DFT results

[r2SCAN meta-GGA] W2Mo5Cr intermetallic (No. 10): formation enthalpy = 0.1 eV per atom
[r2SCAN meta-GGA] strontium ruthenium niobium oxide (Sr2RuNbO6) (No. 87): unscreened Drude plasma energy = 2.14 eV, minimum unscreened plasma energy over polarizations = 1.88 eV, lowest plasmon energy = 0.92 eV, width Δ(ħω) of the transparency band above the plasmon = 1.01 eV, solar absorptance αs (opaque) = 76 %, daylight transmission at 10 nm thickness = 55 %
[r2SCAN meta-GGA] Ta6PtSn intermetallic (No. 200): 400–700 nm absorption cross section per volume of a sphere in water in the small-particle limit = 12 μm²/μm³, 700–1350 nm absorption cross section per volume of a sphere in water in the small-particle limit = 3.1 μm²/μm³
[r²SCAN+rVV10] barium iridium chloride (Ba3IrCl2) (No. 12): 400–700 nm absorption cross section per volume of a sphere in water in the small-particle limit = 11 μm²/μm³, 700–1350 nm absorption cross section per volume of a sphere in water in the small-particle limit = 4.1 μm²/μm³
[r2SCAN meta-GGA] ZrAu4 intermetallic (No. 87): interband ε2 at 3 eV = 15, interband ε2 at 5 eV = 11
[r2SCAN meta-GGA] Mn3Si4 (I4/mmm): perceptual lightness L* = 75, redness (a*) = -2, CIELAB b* = 3, C* = 3
[r2SCAN meta-GGA] lanthanum nickel iridium phosphide (La2NiIr4P3) (No. 115): average QTAIM atomic volume of La = 18.8 Å3, average QTAIM atomic volume of Ni = 11.4 Å3, average QTAIM atomic volume of Ir = 19.1 Å3, average QTAIM atomic volume of P = 14.5 Å3
[r2SCAN meta-GGA] Ta2Ru3Rh3 intermetallic (No. 47): ⟨q_Bader⟩(Ta) = 1.51 e, ⟨q_Bader⟩(Ru) = -0.39 e, ⟨q_Bader⟩(Rh) = -0.61 e
[r2SCAN meta-GGA] La12Ni6Zn intermetallic (No. 204) (remark: metallic, and in good metals electrons carry most of the heat): electronic contribution to the thermal conductivity at room temperature (Wiedemann–Franz law) = 2.6 W/m-K, B/G = 2.89, longitudinal acoustic velocity = 2.90 km s⁻¹, transverse elastic wave velocity vt = 1.41 km s⁻¹, average sound speed v_avg = 1.59 km s⁻¹, TD = 156 K, κph,min = 0.35 W/m-K
[r2SCAN meta-GGA] SrAg4Au2 intermetallic (No. 65): occupation n_4d per Ag atom = 9.9, Ag 4d-band center vs. EF (occupied states) = -4.69 eV, occupation n_5d per Au atom = 9.8, Au 5d-band center vs. EF (occupied states) = -4.55 eV
[r2SCAN meta-GGA] calcium germanide (CaGe3) (No. 139): perceptual lightness L* = 83, redness (a*) = 5, CIELAB b* = 0.00, C* = 5
[r2SCAN meta-GGA] strontium copper arsenide (Sr3Cu4As4) (No. 164): (ρλ)_max (worst transport axis) = 661 ×10⁻¹⁶ Ω m²
[r²SCAN with spin–orbit coupling] Zr3SiO8 (No. 121): energy separation of the spin-split valence bands = 0.00 meV, conduction-band spin splitting Δc = 0.00 meV
[r2SCAN meta-GGA] TmPt2Sn intermetallic (No. 194): (ρλ)_max (worst transport axis) = 26.5 ×10⁻¹⁶ Ω m²
[r2SCAN meta-GGA] Cu2Ge3O8 (No. 12): DOS effective mass md* of the conduction band = 21 m_e, effective DOS Nc (T = 300 K) = 2.5e+21 per cm³, energy difference from the first conduction band to the next with the same spin = 0.14 eV, effective hole mass = 5.5 m_e, valence-band density-of-states effective mass = 9.7 m_e, effective density of states at the valence band edge at room temperature = 7.6e+20 per cm³
[r²SCAN+rVV10] C2H4LiO5P (No. 14): formation enthalpy = -1.4 eV per atom